Computed values

* MgInSc2Ni (Cmcm): BLYP D(E) averaged from about 0.4 eV below to about 0.4 eV above EF 0.646 states/eV per atom
* Pt2CuAl (P4/mbm), on the lattice of Pt2PdAl: HSE06 D(E) averaged from about 0.4 eV below to about 0.4 eV above EF 0.233 states/eV per atom
* blue gold (In2Au): r2SCAN+D3(BJ) D(E) averaged from about 0.4 eV below to about 0.4 eV above EF 0.319 states/eV per atom
* AuZn intermetallic (Pmma, No. 51): HSE12 (remark: doubtful) D(E) averaged from about 0.4 eV below to about 0.4 eV above EF 0.191 states/eV per atom, highest phonon frequency at q = 0 for the cell used in the calculation 169.7 cm⁻¹